Ge1 Pb3 S3 Se1 in Pmmm | HSE06 | frequency of the lowest Γ-point optical mode (negative values denote imaginary frequencies): -155.4 cm^-1
Br4 In1 Na2 Tl1 in P2/m, +3% uniaxial strain along [100] | HSE06 | frequency of the lowest Γ-point optical mode (negative values denote imaginary frequencies): 30.49 cm^-1
As2 Au1 La1 Zn1 in P3m1 | PBEsol | frequency of the lowest Γ-point optical mode (negative values denote imaginary frequencies): 43.52 cm^-1
F2 O1 Te1 in Pca21 | r2SCAN+D3(BJ) | frequency of the lowest Γ-point optical mode (negative values denote imaginary frequencies): 28.20 cm^-1
Au2 Mg1 Si2 Zr1 in P-6m2 | MACE-MPA-0 (machine-learned potential) | frequency of the lowest Γ-point optical mode (negative values denote imaginary frequencies): 74.80 cm^-1
As1 B1 Ga1 N1 in P-6m2, -3% biaxial strain in the (0001) plane | rev-vdW-DF2 | frequency of the lowest Γ-point optical mode (negative values denote imaginary frequencies): -129.1 cm^-1
TaTiN2 in Pmma | PBEsol | frequency of the lowest Γ-point optical mode (negative values denote imaginary frequencies): 129.6 cm^-1 | λ_e-ph: 0.419 | electron MFP at 300 K: 5.367 nm
Hf2GaN in R-3m | PBEsol | frequency of the lowest Γ-point optical mode (negative values denote imaginary frequencies): 103.6 cm^-1 | phonon-limited basal-plane resistivity at 300 K: 22.02 uOhm cm | c-axis electron-phonon resistivity at 300 K: 25.97 uOhm cm | λ_e-ph: 0.410 | electron MFP at 300 K: 7.390 nm
Ba2 H2 Se1 in P-3m1 | MACE-MPA-0 (machine-learned potential) | frequency of the lowest Γ-point optical mode (negative values denote imaginary frequencies): 70.07 cm^-1
GaAl2B2N5 in R3m | r2SCAN | frequency of the lowest Γ-point optical mode (negative values denote imaginary frequencies): 118.1 cm^-1
H4 Pd1 Sr1 in Immm, +1.5% shear strain between [001] and [100] | vdW-DF2 | frequency of the lowest Γ-point optical mode (negative values denote imaginary frequencies): 92.23 cm^-1
SrSnP2O8 in P-3 | HISS+SOC | frequency of the lowest Γ-point optical mode (negative values denote imaginary frequencies): 46.69 cm^-1
O4 Rh1 Sc1 Zn1 in Imma, +1.5% biaxial strain in the (100) plane | r2SCAN | frequency of the lowest Γ-point optical mode (negative values denote imaginary frequencies): 121.6 cm^-1
Ag2 Al2 Cu3 in C2/m, -1% uniaxial strain along [001] | PET-MAD-S 1.6 (machine-learned potential) | frequency of the lowest Γ-point optical mode (negative values denote imaginary frequencies): 91.94 cm^-1
calcium stannate in R-3, -3% uniaxial strain along [11-20], other dimensions held | CAM-B3LYP | frequency of the lowest Γ-point optical mode (negative values denote imaginary frequencies): 163.9 cm^-1
Ni2 Si3 in P63/mmc | PET-OMat-S (machine-learned potential) | frequency of the lowest Γ-point optical mode (negative values denote imaginary frequencies): 93.56 cm^-1
Hg1 Te5 Zn4 in I-4m2, at 6 GPa | Stillinger-Weber (force field) | frequency of the lowest Γ-point optical mode (negative values denote imaginary frequencies): 44.09 cm^-1
tetragonal CHN in I4mm, at 6 GPa | vdW-DF-C09 | frequency of the lowest Γ-point optical mode (negative values denote imaginary frequencies): 334.1 cm^-1
Al1 Au1 Zr1 in P63mc | PBEsol | frequency of the lowest Γ-point optical mode (negative values denote imaginary frequencies): 90.22 cm^-1 | phonon-limited basal-plane resistivity at 300 K: 35.21 uOhm cm | c-axis electron-phonon resistivity at 300 K: 66.92 uOhm cm | λ_e-ph: 0.205 | electron MFP at 300 K: 12.16 nm
Ge3 O8 Si1 in P-4, -1.2% biaxial strain in the (001) plane | PBEsol | frequency of the lowest Γ-point optical mode (negative values denote imaginary frequencies): 43.66 cm^-1
Ba1 Cd1 P2 Sr1 in Cmc21, on the lattice of BaSrZnP2 | HSE06 | frequency of the lowest Γ-point optical mode (negative values denote imaginary frequencies): 72.01 cm^-1
Ca1 Mg1 Pb1 in P4/nmm, at 2 GPa | PBEsol | frequency of the lowest Γ-point optical mode (negative values denote imaginary frequencies): 56.54 cm^-1
Ge1 In1 Te2 in R-3m, +1.5% biaxial strain in the (0001) plane | PET-OMAD-S (machine-learned potential) | frequency of the lowest Γ-point optical mode (negative values denote imaginary frequencies): 64.36 cm^-1
Al3 Co1 in P63/mmc | PBEsol | frequency of the lowest Γ-point optical mode (negative values denote imaginary frequencies): 121.9 cm^-1